Calculated properties

According to r2SCAN, hexagonal LiO (P63/mmc) (+1.6% biaxial strain in the (0001) plane, other dimensions held) has a mean NN distance of 1.799 angstrom, a minimum first-shell distance around O of 1.539 angstrom and a d_max from O to its first coordination shell of 1.539 angstrom. According to r2SCAN, InCdRbBr6 (P312) (same cell size and shape as RbCdInCl6) has a mean NN distance of 2.717 angstrom and a mean distance between the bromine site and the 2 closest atoms of 2.682 angstrom.